formula, system, method, remark, mixing energy relative to isostructural HfZrS2Se2 and HfZrS2Te2 sheets [meV atom⁻¹]
Hf2Zr2S4TeSe3, sheet, PBEsol, doubtful: it includes the strain energy of another functional's geometry, 0.273
Hf2Zr2S4Te3Se, sheet, PET-MAD-S 1.6 (machine-learned potential), -, -1.233
HfZrS2TeSe, sheet, HSE06, doubtful: it includes the strain energy of another functional's geometry, 0.401